Calculated properties

When the band of the Si-O stretch of OH bonded to Hf and Si (one mode per cell) at the reacting site before the step O-Hf(NEtMe)(OH)2* + H2O → O-Hf(OH)3* + HNEtMe (earlier: Hf(NEtMe)4 binds at O-H and loses NEtMe as HNEtMe, then H2O replaces the grafted group's NEtMe with OH, releasing HNEtMe (twice)) on alpha-cristobalite SiO$_2$ (101) surface carrying 4.9 × 10¹⁴ single silanols/cm² (computational cell 1.6 nm² in area) is calculated with DFT (PBEsol) (remark: such values missed their lab check in r2SCAN+rVV10), the harm. freq. is 838 1/cm.